Computed values

Mg4Au4Al3Ga (space group P-43m) by HSE06 => wavenumber of the lowest-lying optical phonon at the Brillouin zone centre (negative if imaginary) 71.46 cm-1
SrMgO2 (space group P4/mmm) by rigid-ion Morse (force field) => wavenumber of the lowest-lying optical phonon at the Brillouin zone centre (negative if imaginary) -223.7 cm-1
MgHgIn2F10 (space group P-1) by SevenNet-0 (machine-learned potential) => wavenumber of the lowest-lying optical phonon at the Brillouin zone centre (negative if imaginary) 42.61 cm-1
Ag2CuSn (space group P4/mmm) by HSE06 => wavenumber of the lowest-lying optical phonon at the Brillouin zone centre (negative if imaginary) 62.27 cm-1
LaYAuGe (space group Amm2) by PBEsol => wavenumber of the lowest-lying optical phonon at the Brillouin zone centre (negative if imaginary) 72.03 cm-1, electron-phonon coupling strength λ 0.458, average distance an electron travels between collisions at 300 K 3.551 nm
NiCu2Al (space group P4/mmm) by HSE06 => wavenumber of the lowest-lying optical phonon at the Brillouin zone centre (negative if imaginary) 158.8 cm-1
Ti4GaPb (space group P-6m2) by PBEsol => wavenumber of the lowest-lying optical phonon at the Brillouin zone centre (negative if imaginary) 51.85 cm-1
PtSSe (space group C2/m), biaxial ε_∥ = +2.4%, (100) plane by PET-OMat-S+D3(BJ) (machine-learned potential) => wavenumber of the lowest-lying optical phonon at the Brillouin zone centre (negative if imaginary) 97.42 cm-1